Simulation summary

Calculations on SrBeSbH in P3m1 with HSEsol yield a computed largest energy gap near the Fermi level of 1.963 eV and a computed energy gap between occupied and unoccupied states of 1.963 eV.
Calculations on the neutral oxygen vacancy (V$_\text{O}$) in Cd$_{2}$OS in Cmc2$_{1}$ (32 atoms/cell) with HSE06 yield a computed largest energy gap near the Fermi level of 1.641 eV and a computed energy gap between occupied and unoccupied states of 1.641 eV.
Calculations on tellurium substituting for selenium (Te$_\text{Se}$) (next to 1 Pt and 2 Ti) in TiPtS$_{2}$Se$_{2}$ in Pm (on 1 of 8 sublattice sites) with r²SCAN yield a computed largest energy gap near the Fermi level of 0.433 eV and a computed energy gap between occupied and unoccupied states of 0.433 eV.
Calculations on BaSr3Sb2O in I4mm with HSE06 yield a computed largest energy gap near the Fermi level of 1.409 eV and a computed energy gap between occupied and unoccupied states of 1.409 eV.
With r²SCAN, we obtain for the neutral zinc vacancy (V$_\text{Zn}$) (next to 3 S and 1 Se) in CdZn$_{3}$S$_{3}$Se in Pma2 (32 atoms/cell) (remark: doubtful: the moment doesn't fit the electron count, so bands are partly filled on this k-mesh) a computed largest energy gap near the Fermi level of 2.005 eV and a computed energy gap between occupied and unoccupied states of 0.000 eV.
Calculations on lead substituting for aluminum (Pb$_\text{Al}$) (site 3 of 3) in Al$_{4}$CO$_{4}$ in Cmc2$_{1}$ (12.5% Pb doping) with HSE06 yield a computed largest energy gap near the Fermi level of 1.567 eV, a computed energy gap between occupied and unoccupied states of 1.567 eV, a net spin magnetization integrated over the cell of 1 μ_B and a maximum local spin moment of 0.368 μ_B.
With r²SCANh, we obtain for F substituting for O (site 2 of 2) in TiSn2O6 in P42/mnm (1 in 24) a computed largest energy gap near the Fermi level of 2.618 eV, a computed energy gap between occupied and unoccupied states of 0.551 eV, a net spin magnetization integrated over the cell of 1 μ_B and a maximum local spin moment of 0.702 μ_B.
With HSE06, we obtain for the neutral scandium vacancy (V$_\text{Sc}$) in ScGaAlN$_{3}$ in Cmc2$_{1}$ (24 atoms/cell) a computed largest energy gap near the Fermi level of 2.001 eV, a computed energy gap between occupied and unoccupied states of 0.305 eV, a net spin magnetization integrated over the cell of 3 μ_B and a maximum local spin moment of 0.832 μ_B.